Compound  Space group  Functional  States at Fermi level with spin-orbit coupling [per eV per atom]
Cu3Pt3Se8  R-3m, #166  r²SCAN  0.29
AgMnI4  I-4  r2SCAN+U+rVV10  0.73
Cu2Au4AlSn  R-3m  r²SCAN  0.26
Ta3V2Mo3  Immm, #71  r²SCAN  0.80